First-principles data

Formula & Space group & Functional & Remark & Formation energy [eV/atom] \\
\hline
In$_{2}$Ga$_{5}$Sb$_{7}$ & R3m & LDA & doubtful: it includes the strain energy of another functional's geometry & -0.09 \\
Sr$_{2}$BaIn & P4mm & AM05 & doubtful: it relaxed to a cell whose proportions differ from the given one's by over 8% & -0.26 \\
TaNb2Te6H3 & Cm & SCAN+rVV10 & - & -0.48 \\
As$_{3}$PS$_{6}$ & P2$_{1}$ & rVV10 & - & -0.25 \\
In$_{3}$AlSb$_{4}$ & P$\bar{4}$m2 & WC & doubtful: it includes the strain energy of another functional's geometry & -0.09 \\
SrGaAlTe$_{4}$ & P4/nbm & r²SCAN+D3(BJ)-ATM & - & -0.94 \\
Hf4RuCo & I422 & PET-OMat-S (machine-learned potential) & - & -0.33 \\
ZrW$_{3}$Se$_{7}$Te & P3m1 & rVV10 & - & -0.52 \\
YCuAg$_{3}$Zn$_{2}$ & Fmm2 & GAM & - & -0.05 \\
TiV$_{2}$C$_{2}$ & R$\bar{3}$m & r2SCAN & - & -0.79 \\
SrMgHgN$_{2}$ & I4mm & r2SCAN & - & -0.25 \\
AuZn2Ge & P63/mmc & SevenNet-l3i5 (machine-learned potential) & - & 0.03 \\
SnSiO$_{3}$ & R$\bar{3}$ & r²SCAN-L & - & -2.22 \\
VRuPtAu & Pmmm & rev-vdW-DF2 & - & -0.09 \\
TiNbAu & P4/nmm & SCAN+rVV10 & - & -0.43 \\
CdP$_{2}$O$_{6}$ & P$\bar{3}$1m & r2SCAN & - & -2.00 \\
CoSiN$_{2}$ & P6$_{3}$/mmc & r2SCAN & - & 0.16 \\
Y$_{2}$Si$_{2}$O$_{7}$ & Fd$\bar{3}$m & OFR2 & - & -3.20 \\
SnSi$_{9}$ & Imm2 & WC & doubtful: it includes the strain energy of another functional's geometry & 0.05 \\
WPt & Pmma & RPA@r²SCAN & doubtful: it includes the strain energy of another functional's geometry & -0.27 \\
MgScCu & P-62m & r²SCAN+rVV10 & doubtful: it includes the strain energy of another functional's geometry & -0.15 \\
Cd$_{2}$Hg$_{2}$ZnSTe$_{4}$ & Cm & SCAN+rVV10 & doubtful: it includes the strain energy of another functional's geometry & -0.35 \\
K$_{2}$ZnO$_{2}$ & I4/mmm & r²SCAN+D3(BJ) & doubtful: it includes the strain energy of another functional's geometry & -1.47 \\
Mg$_{2}$SbN & R$\bar{3}$m & HSE06 & - & -0.59 \\
In$_{2}$AlGa$_{3}$Sb$_{6}$ & P1 & HSE06 & doubtful: it includes the strain energy of another functional's geometry & -0.24 \\
Cd$_{3}$HgSe$_{3}$Te & P3m1 & PET-MAD-S 1.6 (machine-learned potential) & - & -0.60 \\
LaYSc$_{2}$Sb$_{2}$ & Imma & PBEsol & - & -0.91 \\
SrSnS$_{2}$ & Cm & r2SCAN & - & -1.48 \\
PtNiO$_{4}$ & P2/m & OFR2 & doubtful: it includes the strain energy of another functional's geometry & -0.70 \\
V$_{2}$Te & P4/nmm & RPA@r²SCAN & - & -0.20 \\
ZnIn$_{2}$GeN$_{4}$ & I$\bar{4}$2m & r2SCAN & - & -0.17 \\
In$_{2}$AsP & Cm & r2SCAN & - & -0.37 \\